transition-state theory with Eckart tunneling on ωB97M-V//ωB97X-D3(BJ) run on gas-phase reaction Hf(CH3O)(MeCp)2(CH3) + HOSiH2OSiH2OH → Hf(OSiH2OSiH2OH)(CH3O)(MeCp)2 + CH4, second reactant: a molecular model of a pair of neighbouring silanols; surface modeled: silica (remark: not checked against measurements; a proton relay through the neighboring OH wasn't searched, and can be far lower) finished: base-10 logarithm of the high-pressure-limit probability of reaction per collision at 100 °C = -9.8, base-10 logarithm of the high-pressure-limit probability of reaction per collision at 200 °C = -9.7, base-10 logarithm of the high-pressure-limit probability of reaction per collision at 300 °C = -9.5, base-10 logarithm of the high-pressure-limit probability of reaction per collision at 400 °C = -9.4
DFT-r2SCAN run on amorphous In-Ga mixed oxide with a molar In-to-Ga ratio of 1:1, In atom (bonded to 6 O at 2.05 to 2.39 Å), defect-free, quenched sample 2 (remark: such values missed their lab check, which had only other elements; a learned potential made the glass) finished: C_Q(¹¹⁵In) = -319 MHz, ηQ = 0.54